{"compound": "SbHF → SbH + F (gas phase)", "method": "CCSD(T)//ωB97X-D3(BJ)", "remark": "not checked against measurements", "bond cleavage energy at 0 K [eV]": 4.19}
{"compound": "an extra Ta atom in amorphous Ti47N33O20", "system": "relaxed from the largest voids, mean over sites", "method": "RPBE on r2SCAN geometries", "remark": "the same calculation in r2SCAN missed its lab check; a learned potential made the glass; single hops understate the barrier to diffusion", "Em of the easiest single hop [eV]": 1.35, "insertion energy at the transition state of the easiest hop, with respect to bulk Ta [eV]": 2.35}
{"compound": "gas-phase dissociative ionization e⁻ + Ti(NEtMe) → Ti⁺ + NEtMe + 2 e⁻", "method": "r2SCAN-D4//ωB97X-D3(BJ)", "remark": "not checked against measurements; a ground state's spin is unsure", "thermochemical threshold at 0 K [eV]": 9.57}
{"compound": "low-density a-InGaZnO4 (ρ = 5.24 g/cm³)", "system": "O atom (neighbours Ga at 1.82 Å (which has 4 O), Zn at 1.94 Å (3 O), Zn at 1.96 Å (4 O); 2.62 Å from the defect) at interstitial H (charge -1; as H on metal; nearest metals Zn at 1.7 Å, Zn at 1.8 Å, Zn at 2.9 Å, In at 3.0 Å and Ga at 3.6 Å)", "method": "LAK ΔSCF on r2SCAN geometries", "remark": "not checked against measurements; a learned potential made the glass; usually not the lowest form at this charge; includes a lasting rearrangement of the glass; without the cell's charged background, about 0.2 eV higher per unit of positive charge", "O 1s core-level binding energy shift relative to the O average in the defect-free film [eV]": -0.71}
{"compound": "bare Ru(0001)", "system": "tricarbonyl(trimethylenemethane)ruthenium adsorbed on a full inhibitor layer of benzaldehyde (bound by benzaldehyde → C7H5O* + ½ H2; 2.5 per nm²), 1.57 nm² cell", "method": "transition-state theory on rev-vdW-DF2//r2SCAN+rVV10", "remark": "not checked against measurements; with estimated vibrations", "Arrhenius activation energy Ea,des for desorption of the intact molecule, T = 250 °C [eV]": 0.50, "base-10 logarithm of the rate constant for desorption of the intact molecule in s⁻¹ at 150 °C": 11.6, "base-10 logarithm of the rate constant for desorption of the intact molecule in s⁻¹ at 250 °C": 12.7}
{"compound": "clean Si0.75Ge0.25(001)-2×1", "system": "band of the bend of SiH bonded to Ge and two Si (2 modes per cell) at the reacting site after the step SiH2Cl2(g) → SiHCl2* + H* (at the two atoms of one dimer (bare Si and bare Si)), cell covering 2.4 square nanometres", "method": "r2SCAN+rVV10", "remark": "the product may have lower forms", "intensity-weighted harmonic frequency ΣI_iω_i/ΣI_i [cm⁻¹]": 614, "ω_harm (D in place of H) [cm⁻¹]": 463}
{"compound": "isolated Mo atom adsorbed on Rh(111) covered by two pseudomorphic Ir overlayers", "method": "r2SCAN+rVV10", "remark": "this method missed its lab check on metal adatoms; the program warned about an electronic state; the slab's magnetism may be an artefact; the added element's arrangement is assumed", "energy change on adsorbing an isolated atom on the surface (negative if bound) [eV]": -4.868}
{"compound": "an isolated pair of neutral Zn and Hg atoms", "system": "lowest electronic state found, relative to the separate atoms", "method": "scalar-relativistic ωB97M-V", "remark": "not checked against measurements", "pair potential V(r) at r = 0.35 Å [eV]": 8357.5, "pair potential V(r) at r = 0.4 Å [eV]": 5718.5, "pair potential V(r) at r = 0.45 Å [eV]": 4042.3, "pair potential V(r) at r = 0.5 Å [eV]": 2906.3, "pair potential V(r) at r = 0.6 Å [eV]": 1529.8, "pair potential V(r) at r = 0.7 Å [eV]": 851.6}
{"compound": "rock-salt MgO Σ17 (223)[1-10] symmetric tilt grain boundary", "method": "r2SCAN", "largest interstitial void radius, measured to the nearest nucleus [Å]": 2.05}
{"compound": "gas-phase dissociative ionization e⁻ + SiF(OMe)2 → Si(OMe)2 + F⁺ + 2 e⁻", "method": "r2SCAN-D4//ωB97X-D3(BJ)", "remark": "not checked against measurements", "thermochemical threshold at 0 K [eV]": 22.30}
{"compound": "Al7BN8", "space_group": "Cm", "system": "interstitial P atom (P_i), ordered phase of the alloy", "method": "r2SCAN with HSE06 band edges", "remark": "a lower state may be missing; an unsure finite-size correction; the host's gap may be too narrow", "(3+/1+) defect level above the top of the valence band [eV]": 2.68, "(3+/1+) defect level below the bottom of the conduction band [eV]": 2.40}
{"compound": "polar Pca2₁ Hf0.5Zr0.5O2 containing Er on 12.5% of cation sites together with compensating O-site vacancies on 3.12% of O sites", "system": "zero external stress, one Hf14Zr14Er4O62 SQS supercell, one domain, index 1 for the long axis and 3 for the polar axis, pointing along P relative to fluorite", "method": "PBEsol", "remark": "not checked against measurements", "elastic constant C11 [GPa]": 324, "elastic constant C22 [GPa]": 369, "elastic constant C33 [GPa]": 373, "elastic constant C23 [GPa]": 130, "elastic constant C13 [GPa]": 115, "elastic constant C12 [GPa]": 142}
{"compound": "Pca21-phase HfO2 with Ta on 12.5% and vacancies on 3.12% of the cation sites, the vacancies compensating the dopant charge", "system": "σ = 0, Hf27Ta4O64 SQS (one configuration), homogeneous P reversal through P4_2/nmc", "method": "r2SCAN+rVV10", "remark": "the tetragonal structure is distorted", "average anion displacement during polarization switching, measured against the cations [Å]": 0.588, "effective charge of an anion over its travel [e]": -1.95}
{"compound": "ZnBr/Mo(110)", "method": "rev-vdW-DF2", "net Bader charge of the adsorbate [e]": -0.41, "work function change upon adsorption at one adsorbate per 1.12 nm² [eV]": -0.12, "largest harmonic frequency of the adsorbed species [cm⁻¹]": 185}
{"compound": "amorphous In-Ga oxide (In:Ga = 1:2)", "system": "O atom (bonded to 1 In and 2 Ga; 3.18 Å from the defect) at an O vacancy holding one H (charge -1; as H on metal; the missing O was bonded to 2 In and 1 Ga; nearest metals Ga at 1.5 Å, In at 2.0 Å, In at 2.4 Å, Ga at 3.0 Å and Ga at 3.4 Å)", "method": "LAK on r2SCAN geometries", "remark": "such values missed their lab check; a learned potential made the glass; metals trap two of the electrons, and in HSE06 such forms are almost never as stable as charge +1", "¹⁷O quadrupolar coupling constant C_Q [MHz]": 4.61}
{"compound": "wurtzite AlN alloyed with Mg and Ta at 25% and 12.5% of the cation sites, respectively", "system": "(0001)-oriented film at -2% biaxial strain, single Al30Mg12Ta6N48 special quasirandom structure", "method": "LDA", "remark": "not checked against measurements", "vL along c at constant D [km/s]": 8.15}